Simulation summary

| crystal | space group | theory | remark | result |
|---|---|---|---|---|
| CoTa2F12 | P-1 | r2SCAN+U+rVV10 | without LO-TO splitting | highest-frequency Γ mode without LO–TO splitting 736 cm⁻¹ |
| K4HgSb2 | R-3m | r2SCAN+rVV10 | - | 1D u_rms(K) at 298 K 0.193 Å; 1D u_rms(Hg) at 298 K 0.170 Å; 1D u_rms(Sb) at 298 K 0.166 Å |